VASP (PBEsol with hybrid band edges) gives GaSe:Cd,Te ([Cd] = 10^17.3 cm⁻³, [Te] = 10^19.5 cm⁻³) grown at 900 °C with anion share 0.85 a log10 of the hole concentration in cm⁻³ of 15.85, a log₁₀ of the charge carried by compensating defects in e per cm³ of 17.06 and a dopant supersaturation of -0.372 eV.

HSE06 defect energies with mass action gives MoS<sub>2</sub>:Nb (N_Nb = 10^18.3 cm⁻³, T<sub>growth</sub> = 480 °C, anion share = 0) a log10 of the hole concentration in cm⁻³ of 17.35 and a dopant supersaturation of -0.133 eV.

VASP (PBEsol with hybrid band edges) predicts that WSe<sub>2</sub>:Nb (N_Nb = 10^19.6 cm⁻³, T<sub>growth</sub> = 1050 °C, anion share = 0.7) has a log10 of the hole concentration in cm⁻³ of 18.76, an acceptor ionization energy E<sub>A</sub> of 0.139 eV, a common logarithm of the solubility per cubic centimeter of 20.82 and a dopant supersaturation of -0.764 eV.

VASP (PBEsol) predicts that Al-doped 4H-SiC (10^20.5 cm⁻³) grown at 2200 °C with an anion share of 1 has a log10 of the hole concentration in cm⁻³ of 20.50 and a dopant supersaturation of -0.202 eV.

VASP (PBEsol with hybrid band edges) gives CuScO<sub>2</sub>:Mg (N_Mg = 10^20.3 cm⁻³, T<sub>growth</sub> = 650 °C, anion share = 0, Cu share = 1) a log10 of the hole concentration in cm⁻³ of 19.38, a common logarithm of the solubility per cubic centimeter of 19.03 and a dopant supersaturation of 0.424 eV.

HSE (33% exact exchange) defect energies in mass action gives SnS:Li (N_Li = 10^19.3 cm⁻³, T<sub>growth</sub> = 525 °C, anion share = 0.7) a log10 of the hole concentration in cm⁻³ of 19.35, a log₁₀ of the charge carried by compensating defects in e per cm³ of 14.97, a common logarithm of the solubility per cubic centimeter of 19.89 and a dopant supersaturation of -0.198 eV.

Our DFT code (r2SCAN) gives magnesium-doped GaAs with a dopant concentration of 10^19 cm⁻³, annealed at 450 °C after growth at 600 °C, an anion share of 0.5 and a hydrogen partial pressure of 10^−1 bar a log10 of the hole concentration in cm⁻³ of 19.00, a log₁₀ of the charge carried by compensating defects in e per cm³ of 12.68, a common logarithm of the solubility per cubic centimeter of 18.87 and a dopant supersaturation of 0.0475 eV.

HSE (33% exact exchange) defect energies with PBEsol corrections in mass action gives GaAs:Zn (N_Zn = 10^18.65 cm⁻³, T<sub>growth</sub> = 900 °C, anion share = 0.5) a log10 of the hole concentration in cm⁻³ of 18.65.

HSE (33% exact exchange) defect energies with mass action predicts that zinc-doped CuI with a dopant concentration of 10^15 cm⁻³, annealed at 200 °C after growth at 225 °C, an anion share of 0.85 and a hydrogen partial pressure of 10^−3 bar (remark: hydrogen from H2 or its compound with the anion, whichever gives it the lower chemical potential) has a log10 of the hole concentration in cm⁻³ of 20.27.

VASP (PBEsol with hybrid band edges) predicts that SnS:Na,Sb ([Na] = 10^19.95 cm⁻³, [Sb] = 10^19.6 cm⁻³) grown at 375 °C with anion share 1 has a log10 of the hole concentration in cm⁻³ of 19.69, an acceptor ionization energy E<sub>A</sub> of 0.00140 eV, a common logarithm of the solubility per cubic centimeter of 20.05 and a dopant supersaturation of -0.0451 eV.

HSE06 defect energies with mass action predicts that WS<sub>2</sub>:Nb (N_Nb = 10^20.43 cm⁻³, T<sub>growth</sub> = 1100 °C, anion share = 0.85) has a log10 of the hole concentration in cm⁻³ of 20.43 and a dopant supersaturation of -0.180 eV.

Our DFT code (r2SCAN) gives GaSb–40% AlSb solid solution with 10^19.65 cm⁻³ Be doping, grown at 700 °C (anion share 0.5) a log10 of the hole concentration in cm⁻³ of 19.65, an acceptor ionization energy E<sub>A</sub> of 0.0177 eV, a log₁₀ of the charge carried by compensating defects in e per cm³ of 13.27, a common logarithm of the solubility per cubic centimeter of 20.14 and a dopant supersaturation of -0.226 eV.

Our DFT code (r2SCAN) predicts that GaP with 24% GaAs, doped with 10^18.5 cm⁻³ Be, grown at 950 °C with anion share 0.5 has a log10 of the hole concentration in cm⁻³ of 18.43, an acceptor ionization energy E<sub>A</sub> of 0.0347 eV, a common logarithm of the solubility per cubic centimeter of 20.37 and a dopant supersaturation of -0.931 eV.

HSE06 defect energies in mass action gives InSe with 40% GaSe, doped with 10^16.7 cm⁻³ Cd, grown at 650 °C with anion share 0.89 a log10 of the hole concentration in cm⁻³ of 16.11, a log₁₀ of the charge carried by compensating defects in e per cm³ of 14.69, a common logarithm of the solubility per cubic centimeter of 16.89 and a dopant supersaturation of -0.0574 eV.

VASP (PBEsol) gives AlSb:Si (N_Si = 10^18.5 cm⁻³, T<sub>growth</sub> = 900 °C, anion share = 0) a log10 of the hole concentration in cm⁻³ of 18.50, a common logarithm of the solubility per cubic centimeter of 19.93 and a dopant supersaturation of -0.488 eV.

Our DFT code (r2SCAN) predicts that SnSe, doped with 10^19 cm⁻³ K, grown at 400 °C with anion share 1 and 10^−2.5 bar of hydrogen, annealed at 275 °C has a log10 of the hole concentration in cm⁻³ of 19.76, a log₁₀ of the charge carried by compensating defects in e per cm³ of 12.87, a common logarithm of the solubility per cubic centimeter of 18.17 and a dopant supersaturation of 0.114 eV.

HSE (33% exact exchange) defect energies in mass action gives beryllium-doped GaAs with a dopant concentration of 10^19.9 cm⁻³, annealed at 350 °C after growth at 1000 °C, an anion share of 0.5 and a hydrogen partial pressure of 10^−3.5 bar a log10 of the hole concentration in cm⁻³ of 19.90, a log₁₀ of the charge carried by compensating defects in e per cm³ of 17.04 and a dopant supersaturation of -0.200 eV.

VASP (PBEsol with hybrid band edges) predicts that beryllium-doped GaSb with a dopant concentration of 10^20.28 cm⁻³, annealed at 550 °C after growth at 550 °C, an anion share of 0.65 and a hydrogen partial pressure of 10^−0.5 bar has a log10 of the hole concentration in cm⁻³ of 20.28, a log₁₀ of the charge carried by compensating defects in e per cm³ of 17.11, a common logarithm of the solubility per cubic centimeter of 19.73 and a dopant supersaturation of 0.268 eV.

VASP (PBEsol) predicts that ZnSe, doped with 10^16.5 cm⁻³ N, grown at 550 °C with anion share 0 and 10^0 bar of hydrogen has a log10 of the hole concentration in cm⁻³ of 15.18 and an acceptor ionization energy E<sub>A</sub> of 0.0820 eV.

HSE (33% exact exchange) defect energies in mass action gives ZnTe, doped with 10^17.5 cm⁻³ P and 10^17.5 cm⁻³ S, grown at 700 °C with anion share 0.5 a log10 of the hole concentration in cm⁻³ of 17.42 and a dopant supersaturation of -0.393 eV.

VASP (PBEsol with hybrid band edges) predicts that SnSe containing 10^18.83 Ag atoms/cm³, grown at 495 °C and anion richness 0.7 (0 = anion-poor, 1 = anion-rich) has a log10 of the hole concentration in cm⁻³ of 18.76, a log₁₀ of the charge carried by compensating defects in e per cm³ of 16.69, a common logarithm of the solubility per cubic centimeter of 18.41 and a dopant supersaturation of 0.0935 eV.

Our DFT code (r2SCAN) predicts that as-grown Ge:Ga (Ga concentration 10^19.5 cm⁻³, growth at 800 °C) has a log10 of the hole concentration in cm⁻³ of 19.50.

VASP (PBEsol with hybrid band edges) gives BP:Be (N_Be = 10^19.05 cm⁻³, T<sub>growth</sub> = 1100 °C, anion share = 0.4) a log10 of the hole concentration in cm⁻³ of 18.83, an acceptor ionization energy E<sub>A</sub> of 0.0792 eV, a log₁₀ of the charge carried by compensating defects in e per cm³ of 14.73 and a dopant supersaturation of 0.0172 eV.

VASP (PBEsol with hybrid band edges) gives AlAs–40% GaAs solid solution with 10^19 cm⁻³ Be doping, grown at 600 °C (anion share 0.5) a log10 of the hole concentration in cm⁻³ of 18.31, a common logarithm of the solubility per cubic centimeter of 18.56 and a dopant supersaturation of 0.0678 eV.